Computed values

| formula | symmetry | case | theory | remark | result |
|---|---|---|---|---|---|
| amorphous multicomponent oxide with In, Ga and Zn cations in a mole ratio of 1:1:4 | - | O atom (bonded to 4 Zn; 2.82 Å from the defect) at an O vacancy holding one H (charge -1; as H on metal; the missing O was bonded to 4 Zn; nearest metals Zn at 1.1 Å, Zn at 1.6 Å, Zn at 2.2 Å, Zn at 3.2 Å and Zn at 3.3 Å) | r2SCAN | such values missed their lab check; a learned potential made the glass; metals trap two of the electrons, and in HSE06 such forms are almost never as stable as charge +1; includes a lasting rearrangement of the glass; the sign means little, as η is near 1 | oxygen-17 quadrupolar coupling C_Q 0.83 MHz; electric field gradient asymmetry parameter 0.95 |
| hydrogenated amorphous silicon carbonitride (SiCN:H) with 39% H (modelled as Si36N22C28H54) | - | reaction Si-C + H2 → Si-H + H-C of one molecule with one Si-C bond, at one 1.92 Å bond picked as typical, with the attacked Si bonded to 2 N and 2 C, and the leaving C to 4 Si at angles of 98°, 106° and 108° to the bond | rev-vdW-DF2 on r2SCAN+rVV10 geometries | the same calculation in r2SCAN+rVV10 missed its lab check on reaction energies; the glass is a bond-switching model | reaction energy ΔE referenced to the isolated molecule and the bare glass, negative if favorable 1.32 eV |
| gas-phase reaction SiMe2(OH)2 → SiMe2(OH) + OH | - | - | a collision-limit estimate on r2SCAN-D4//PBE0-D3(BJ) | not checked against measurements | log10(k∞,max/s⁻¹) at 200 °C -40.4; log10(k∞,max/s⁻¹) at 300 °C -30.1; log10(k∞,max/s⁻¹) at 400 °C -22.9 |
| gaseous Pb(OH)4 | - | name: tetrahydroxolead | ωB97X-D3(BJ) | - | Pb–O distance (center to ligand) 2.038 Å; minimum bond angle θ(O–Pb–O) 106 degrees; ∠(O–Pb–O)_max 117 degrees |
| Al(CH3CH(CH2)CH3)2F adsorbed on Al-terminated γ-TiAl(110) | - | - | optB88-vdW//rev-vdW-DF2 | the same calculation in rev-vdW-DF2 missed its lab check on binding energies | harmonic Gibbs free energy of adsorption at 10 Pa and 200 °C -0.29 eV; harmonic Gibbs free energy of adsorption at 10 Pa and 300 °C 0.01 eV; harmonic Gibbs free energy of adsorption at 10 Pa and 400 °C 0.31 eV |
| decomposition of chemisorbed or physisorbed CHCCHCCH to surface-bound CHCCHCC and H on Al/Co-terminated CoAl(110) | - | - | rev-vdW-DF2 | - | C–H distance in the transition state, breaking bond 1.53 Å; TS imaginary mode frequency with a frozen slab (absolute value) 828 cm-1; net Bader charge of the adsorbate at the transition state -2.04 e; zero-point energy correction to the forward activation energy -0.14 eV |
| bare CoSi2(111), ending in a Si-Co-Si trilayer | - | reaction BuSH → SBu* + H* (by S-H scission; BuSH = butanethiol), 1.10 nm² cell, gas at 10 Pa | transition-state theory on optB88-vdW//r2SCAN+rVV10 | r2SCAN+rVV10 missed its lab check on sticking probabilities; assumes that the H is carried off | log10(net TOF / s⁻¹) at 150 °C, without competing reactions 4.4; log10(net TOF / s⁻¹) at 250 °C, without competing reactions 4.4; log10(net TOF / s⁻¹) at 350 °C, without competing reactions 4.3; log10(net TOF / s⁻¹) at 450 °C, without competing reactions 4.0 |
| gas-phase reaction SnMe → Sn + Me | - | - | a collision-limit estimate on r2SCAN-D4//PBE0-D3(BJ) | not checked against measurements; spin-orbit coupling is treated only roughly | log10(k∞,max/s⁻¹) at 200 °C -6.3; log10(k∞,max/s⁻¹) at 300 °C -2.6; log10(k∞,max/s⁻¹) at 400 °C 0.1 |
| amorphous multicomponent oxide with In, Ga and Zn cations in a mole ratio of 5:1:3 | - | O atom (bonded to 3 In and 1 Zn; 2.75 Å from the defect) (the lower in shift of 2 such) at an O vacancy holding one H (charge -1; as H on metal; the missing O was bonded to 2 In, 1 Ga and 1 Zn; nearest metals In at 1.8 Å, In at 1.9 Å, In at 2.7 Å, In at 3.3 Å and Ga at 3.6 Å) | r2SCAN | not checked against measurements; a learned potential made the glass; it may ionize in a larger cell; metals trap two of the electrons, and in HSE06 such forms are almost never as stable as charge +1; without the cell's charged background, about 0.2 eV higher per unit of positive charge; with the core hole its sign may differ | initial-state O 1s core-level shift (CLS) from the mean O binding energy in the defect-free film 0.18 eV; O 1s binding energy shift in the initial-state approximation, relative to the same atom without the defect 0.19 eV |
| α-Ti | No. 194 | diffusion of the In_Ti-Vac_Ti complex, path: the lowest for long-range travel within one plane | PBEsol | a rival form or path lies close; this method missed its lab check | activation energy for migration under hydrostatic strain, volume change -1.5% 0.503 eV; activation energy for migration under hydrostatic strain, volume change +1.5% 0.548 eV; hopping barrier for (001) biaxial strain of -2% 0.468 eV; hopping barrier for (001) biaxial strain of +2% 0.538 eV; activation energy for migration in the most favorable orientation, uniaxially stressed along [100] to -1% strain 0.461 eV; activation energy for migration in the most favorable orientation, uniaxially stressed along [100] to +1% strain 0.495 eV |
| methylated amorphous SiO2 (a model of SiOCH), with 2.8 Si-CH3 and 1.4 OH per nm² | - | reaction C4H10O3P* + H2O → BuPO3H2 + OH* at a full inhibitor layer of butylphosphonic acid (bound by BuPO3H2 + OH* → PC4H10O3* + H2O; 0.7 per nm²), 1.45 nm² cell | r2SCAN+rVV10 | one patch of a glass that a learned potential made; the saddle covers only an earlier part of the step; the slab may have a lower form | H–O separation at the saddle point for the bond that forms 1.63 Å; O–Si separation at the saddle point for the bond that forms 2.16 Å; O–H separation at the saddle point for the bond that breaks 1.00 Å; O–Si separation at the saddle point for the bond that breaks 1.68 Å; lower bound on the imaginary frequency along the reaction coordinate at the transition state 89 cm-1; ZPE(TS) − ZPE(separated reactants) 0.09 eV |
| amorphous InGaZnO4 with a low mass density of 4.75 g cm⁻³ | - | Zn atom (bonded to 4 O at 1.89 to 2.06 Å), defect-free, quenched sample 5 | r2SCAN | such values missed their lab check; a learned potential made the glass | zinc-67 quadrupolar coupling C_Q 25.6 MHz; electric field gradient asymmetry parameter 0.21 |
| monoclinic HfO2 | P21/c | interstitial Cu, charge +1, atom: Cu with 4 O at 1.91 to 2.44 Å and 4 Hf at 2.57 to 2.84 Å, part of the defect | HSE06 ΔSCF on r2SCAN geometries | such values missed their lab check, which had only other elements | Cu 2p BE shift referenced to the copper-on-hafnium defect with charge -3 3.31 eV |
| molybdenite (MoS2) | No. 194 | H-Cl pair (H_i–Cl_S), 2H polytype, at the measured lattice, charge 0, Cs symmetry, local vibrational mode: the 3rd highest of 5, a bend or wag of H across its bonds to Mo and Cl | r2SCAN | - | harmonic frequency shift on replacing the defect's hydrogen with deuterium -150.3 cm-1; ratio of harmonic wavenumbers before and after replacing the H atom in the defect with deuterium 1.303 |
| Ru(0001) (clean surface) | - | Al atom (bonded to 2 C, and to 3 Ru of the surface) of intact adsorbed AlHMe2, coverage 0.99 per nm² | r2SCAN ΔSCF on r2SCAN+rVV10 geometries | not checked against measurements; at best metastable, as a reacted form is lower | core-level Al 2p3/2 binding-energy shift (relative to Al bonded to H and 2 C in gaseous AlHMe2, after adding the adsorbate-free surface's work function) -2.35 eV; initial-state part of the Al 2p3/2 shift (relative to Al bonded to H and 2 C in gaseous AlHMe2, after adding the adsorbate-free surface's work function) 1.01 eV; final-state (screening) part of the Al 2p3/2 shift (relative to Al bonded to H and 2 C in gaseous AlHMe2, after adding the adsorbate-free surface's work function) -3.36 eV |
| bare (110) face of RuAl | - | surface Al atom (bonded to 6 Ru and 4 Al, and to Si of the adsorbate; 0.1 Å below the adsorbate-free surface's top heavy atom) beside reacted SiMeCl3 (split into CH3Si (on Al and Ru) and 3 × Cl (on Al and Ru)), coverage 1.00 per nm² | RPBE ΔSCF on r2SCAN+rVV10 geometries | its lab check passed, but had no case like this; its calibration, in a metal, may not carry over; other products may be lower | Al 2p3/2 binding energy (referenced to the Fermi level, calibrated to one measured line) 72.03 eV |
| the reaction CH3Br* → CH3* + Br* on Si-terminated tetragonal WSi2(112) | - | - | RPBE//rev-vdW-DF2 | not checked against measurements | ΔE of reaction with adsorbates at infinite separation -2.38 eV |
| the gas-phase dissociative electron attachment e⁻ + TiF3(NH3) → TiF2(NH3)⁻ + F | - | - | CCSD(T)//ωB97X-D3(BJ) | not checked against measurements | thermochemical threshold at 0 K 5.91 eV |
| single Cu impurity in OSG (SiCOH) with a CH3/Si ratio of 1 | - | charge +1, mean over cells | RPA on r2SCAN's orbitals | not checked against measurements; the glass is a bond-switching model; a saddle is unconfirmed; from 1 of 3 cells | ΔEm relative to r2SCAN for migration 10 Å from the lowest site 0.04 eV |
| process RuCl4(g) + e⁻ → RuCl3(g) + Cl⁺(g) + 2e⁻ | - | - | B2GP-PLYP-D3(BJ)//ωB97X-D3(BJ) | not checked against measurements; a ground state's spin is unsure | thermochemical threshold at 0 K 15.50 eV |
| 5-atom Mo cluster on hydroxylated α-Al2O3(0001), with 15.3 bridging OH per nm² | - | unreacted with the surface | r2SCAN+rVV10 | this method missed its lab check; rests on an intact structure that is metastable against reacting with the surface; the flat form may be barely stable, or a saddle; its magnetic state differs between methods; the flat form isn't level | energy of the heaped or upright form less the flat-lying form -2.07 eV |
| Al(CH2CHCH2)I* fragmentation step giving AlI* + CH2CHCH2* on a NiAl(110) slab with an Al/Ni mixed termination | - | - | optB88-vdW//rev-vdW-DF2 | this method puts whole depositions too far uphill | ΔE of reaction with adsorbates at infinite separation 0.36 eV |
| ferroelectric Pca2_1 Hf0.5Zr0.5O2(111) film sandwiched between Ru(0001) electrodes under short-circuit conditions | - | 6 cation planes thick, ordered alloy, at -2% biaxial strain, hcp Ru strained to fit the film, abrupt single-domain model, polarization counted from cubic fluorite | TASK on r2SCAN+rVV10 geometries | the same calculation in r2SCAN+rVV10 missed its lab check; includes any change in the interface's bonding | n-type SBH difference between polarization states (away from minus toward the electrode) -0.26 eV |
| gas-phase reaction SeI → Se + I | - | - | a collision-limit estimate on CCSD(T)//PBE0-D3(BJ) | not checked against measurements; spin-orbit coupling is treated only roughly | log10(k∞,max/s⁻¹) at 200 °C -5.5; log10(k∞,max/s⁻¹) at 300 °C -2.0; log10(k∞,max/s⁻¹) at 400 °C 0.5 |
| P42/nmc tetragonal ZrO2, Y on 12.5% of cation sites, compensating O vacancies on 3.12% of O sites | - | clamped to the polar phase's (111) plane at 0% biaxial strain, in its own lowest orientation, one quasi-random Zr28Y4O62 cell | r2SCAN | not checked against measurements; the tetragonal cell is distorted, and is tetragonal only on average | calculated band gap (counting any defect levels) 4.4 eV |
| Hf(NH2)I2* fragmentation step giving HfI2* + NH2* on a HfN(100) slab with an Hf/N mixed termination | - | - | harmonic transition-state theory on optB88-vdW//rev-vdW-DF2 | the same calculation in rev-vdW-DF2 missed its lab check on barriers; the program warned about an electronic state | lg(k_rev/s⁻¹) at 300 °C, site-normalised, unit coverages 9.3 |
| aluminum on the indium site with added hydrogen near the interface of a-Al2O3 on a-In3GaZn2O8 | - | 0.1 Å into the amorphous Al2O3 from interface 1 | HSE06 | one site in one model; includes a wider rearrangement of the stack; not checked against measurements | energy gain on capture of a free H atom (positive if bound) without change of the charge state +1 4.74 eV; hydrogen binding energy (positive when bound, relative to the free atom) for a midgap Fermi level in amorphous In3GaZn2O8 4.39 eV; binding energy Eb referenced to an isolated H atom, positive for a bound state, for the Fermi level at the conduction band minimum of amorphous In3GaZn2O8 3.26 eV |
| Br2 adsorbed on Si(100)-(2×1), with one Cl on each dimer atom | - | coverage 0.85 per nm², intact | ωB97M-V//r2SCAN+rVV10 | not checked against measurements | adsorption energy (negative if bound) -0.22 eV |
| bare (100) face of TiN | - | O atom (in MoO2; bonded to Mo, and to Ti of the surface; one of 2 alike) of the adsorbed product of the step MoO2Cl* → MoO2* + Cl* (earlier: MoO2Cl2 dissociates at its bond to Cl), coverage 0.86 per nm² | r2SCAN on r2SCAN+rVV10 geometries | the product may have lower forms | initial-state Bader charge of O (no core hole) -1.08 e; O Bader charge (core-hole state, incl. hole charge) -0.74 e; extra electrons in the adsorbate's Bader volumes with the core hole relative to the ground state (overestimate of charge transfer) 0.82 |
| bare Cu(111) slab | - | bis(ethylcyclopentadienyl)ruthenium adsorbed on a full inhibitor layer of ethanethiol (bound by EtSH → C2H5S* + ½ H2; 6.1 per nm²), less one molecule per cell,, 1.48 nm² cell | optB88-vdW//r2SCAN+rVV10 | not checked against measurements | ΔE_ads for the molecularly adsorbed state (negative = stable) -1.01 eV |
| Co(CH3CH(CH3)NCHCNCH(CH3)CH3) adsorbed on Co/Si-terminated CoSi(100) precovered with 12.8 Si per nm² | - | 1.56 nm² cell | rev-vdW-DF2 | this method missed its lab check on clean surfaces | formation energy taking Co(s), CH4(g), NH3(g) and H2(g) as the reference states 5.80 eV; ΔE_ads relative to the clean surface (positive = weaker adsorption) -0.22 eV |
| elementary step Ta(NH)Br3(ad) → TaBr3(ad) + NH(ad) on ε-TaN(10-11) terminated by N atoms | - | - | rev-vdW-DF2 | this method puts whole depositions too far uphill | ΔE of reaction with adsorbates at infinite separation -0.19 eV |